First-principles data

r²SCAN+rVV10 run on orthorhombic Sr₂YScAg₄Zn₂ (C222, no. 21) finished: E_form = -0.2 eV atom⁻¹
MACE-MPA-0 (machine-learned potential) run on Y2Al (I4/mcm) finished: E_form = -0.3 eV atom⁻¹
AM05 run on InAl3P2Sb2 (P-4m2) finished: E_form = -0.2 eV atom⁻¹
vdW-DF3-opt1 run on rhombohedral CaAgSI (R3̄m, no. 166) finished: E_form = -1.4 eV atom⁻¹
WC run on monoclinic CaPdF₅ (C2/c, no. 15) (remark: doubtful: it includes the strain energy of another functional's geometry) finished: E_form = -2.4 eV atom⁻¹
GGA-PBEsol run on hexagonal LaScIn₄ (P6/mmm, no. 191) finished: E_form = -0.5 eV atom⁻¹
MACE-MPA-0 (machine-learned potential) run on monoclinic CdSbP (C2, no. 5) finished: E_form = 0.0 eV atom⁻¹
revTPSS run on Rb4CdP2 (R-3m) (remark: doubtful: it includes the strain energy of another functional's geometry) finished: E_form = -0.3 eV atom⁻¹